DFT results

Compound	System	Theory	Remark	Lasting energy change (of the relaxed slab and whatever left it, at rest, over the untouched slab and the free projectile) [eV]
(2×1)-reconstructed silicon (100) surface with one chlorine atom bonded to each dimer atom	one impact of a neutral 15 eV Ar atom, incident along the normal, aimed at a point 0.1 Å from the highest Si atom, on a line that passes 0.75 Å from Cl 1.9 Å above the top and 0.10 Å from Si at the top, slab at 0 K	r2SCAN	not checked against measurements; one trajectory, not a mean	4.55